Q: What does LDA give for CGe3HfSi2Sn (#8) (remark: doubtful: it includes the strain energy of another functional's geometry)?
A: The formation energy per atom is 0.23 eV atom⁻¹.

Q: What does MACE-MPA-0 (machine-learned potential) give for ordered Sn0.5Ge0.5 (#164) (remark: without LO-TO splitting)?
A: The highest Γ-point phonon frequency is 218 cm-1.

Task: estimate the PBEsol result for germanium carbide (#166) (-1% isotropic strain within the (0001) plane).
Answer: wavenumber of the lowest-lying optical phonon at the Brillouin zone centre (negative if imaginary) 130.7 cm-1, κ_l,avg (300 K) 152.8 W/(m·K), basal-plane (⊥ c) lattice thermal conductivity at room temperature 163.5 W/(m·K), lattice thermal conductivity in the c direction at room temperature 131.5 W/(m·K) and lattice thermal conductivity (κ_xx + κ_yy + κ_zz)/3 at room temperature with one isotope per element 230.9 W/(m·K)

Task: estimate the PBEsol result for ZrVSi (P4/nmm).
Answer: formation energy per atom -0.81 eV atom⁻¹

Task: estimate the PBEsol result for CsHgSb (#160).
Answer: formation energy per atom -0.34 eV atom⁻¹

Task: estimate the SevenNet-0 (machine-learned potential) result for As2La3Se (#71).
Answer: Hill-averaged shear modulus G_H 25.52 GPa, VRH Young's modulus 67.80 GPa, Poisson's ratio ν_H in the Hill approximation 0.328, isotropic aggregate V_P 4.034 km s⁻¹, transverse sound velocity v_t of the polycrystalline aggregate 2.040 km s⁻¹ and θ_D from the mean sound velocity 221.3 K

Q: What does rVV10 give for MoSe4Zr (#187) (in the unit cell of TiMoSe4) (remark: without LO-TO splitting)?
A: The highest Γ-point phonon frequency is 314 cm-1.

Task: estimate the r2SCAN result for ordered Sc0.5Ga0.5N (#31).
Answer: computed band gap 2.99 eV

Q: What does r2SCAN-L give for CdMg2O6Te (#146) (remark: doubtful)?
A: The directionally averaged hole effective mass (harmonic mean) is 2.052 m0.

Task: estimate the rVV10 result for BaSeSO6 (R3).
Answer: θ_D from the mean sound velocity 130.1 K

Task: estimate the PBEsol result for As2Si2TaTi (#99).
Answer: computed band gap 0.00 eV

Q: What does r2SCAN give for AsLuO6Sr2 (#225)?
A: The static k value is 23.8.

Q: What does HSE12 give for CdCu2Se4Si (#121)?
A: The computed E_g (direct) is 1.881 eV.

Q: What does r2SCAN give for BaLaNa2 (#123) (remark: doubtful)?
A: The ⟨v_F⟩ is 2.555 10⁵ m/s.

Task: estimate the r2SCAN+D3(BJ)-ATM result for AgBBaSe3 (#12) (external pressure of 6 GPa).
Answer: computed band gap 1.02 eV

Q: What does PBEsol give for VW (#227)?
A: The electrical resistivity at 300 K is 7.5 μΩ-cm.

Task: estimate the PBEsol result for BiIn2Pt4SbTi4 (#82) (+4.5% uniaxial deformation along [110], cell otherwise fixed) (remark: without LO-TO splitting).
Answer: highest Γ-point phonon frequency 241 cm-1

Task: estimate the LDA result for Ca2MgNBi (P4/mmm).
Answer: V/N 20.1 Å³ per atom

Q: What does PET-MAD-S 1.6 (machine-learned potential) give for ordered PbSe0.5Te0.5 (#25) (+2.4% uniaxial deformation along [010], cell otherwise fixed)?
A: The wavenumber of the lowest-lying optical phonon at the Brillouin zone centre (negative if imaginary) is -58.16 cm-1.

Task: estimate the N12 result for CaCu4Zn2 (#139).
Answer: formation energy per atom -0.10 eV atom⁻¹

Q: What does TPSS give for InNiScZn (#216)?
A: The density of states within about 0.2 eV of the Fermi energy is 0.493 states/eV per atom and the ⟨v_F⟩ is 4.490 10⁵ m/s.

Task: estimate the CHGNet 0.3.0 (machine-learned potential) result for WO3 (Pbcn) (+0.5% uniaxial strain along [100]).
Answer: E(ε) − E(0) 0.387 meV/atom and axial stress under uniaxial loading (tensile positive) 1.167 GPa

Task: estimate the PBEsol result for GaB3Sb2As2 (Cm) (+2% uniaxial strain along [010]).
Answer: E(ε) − E(0) 1.258 meV/atom and axial stress under uniaxial loading (tensile positive) 1.149 GPa

Q: What does PBEsol give for CrAg3Te4 (P-43m)?
A: The net magnetization is 0.14 μ_B/atom.

Task: estimate the PBEsol result for ZnSnBi2 (I-42d).
Answer: second-order elastic constant C33 55.37 GPa, second-order elastic constant C44 21.10 GPa, Poisson's ratio ν_H in the Hill approximation 0.324, isotropic aggregate V_P 2.890 km s⁻¹, transverse sound velocity v_t of the polycrystalline aggregate 1.474 km s⁻¹ and θ_D from the mean sound velocity 151.5 K

Task: estimate the PET-OMAD-S+D3(BJ) (machine-learned potential) result for In2MgO6Sn (#146).
Answer: V/N 11.8 Å³ per atom

Task: estimate the HISS result for Na2LiAu3C6 (R32).
Answer: second-order elastic constant C33 472.6 GPa, second-order elastic constant C44 2.76 GPa, maximum zone-centre phonon frequency ω_max of the modelled cell 2131 cm-1 and Poisson's ratio ν_H in the Hill approximation 0.293

Task: estimate the TM result for Ag2AsS3 (#44) (-1.5% isotropic strain within the (100) plane) (remark: doubtful: it relaxed to a cell whose proportions differ from the given one's by over 8%).
Answer: density of states within about 0.2 eV of the Fermi energy 0.535 states/eV per atom, E(ε) − E(0) 2.305 meV/atom and mean biaxial stress (tension positive) -1.124 GPa

Task: estimate the PET-OMat-S (machine-learned potential) result for Cd2Nb2S7 (#12).
Answer: θ_D from the mean sound velocity 190.3 K

Q: What does PBEsol give for CdB2PbO6 (R-3) (+1.2% biaxial strain in the (10-10) plane)?
A: The computed E_g (direct) is 1.729 eV.

Q: What does PBEsol give for Ga3HfRh6Zr2 (#71) (external pressure of 7.5 GPa) (remark: without LO-TO splitting)?
A: The highest Γ-point phonon frequency is 240 cm-1.

Q: What does PBEsol give for Mg2LaTaO6 (R-3) (remark: doubtful)?
A: The directionally averaged hole effective mass (harmonic mean) is 1.682 m0.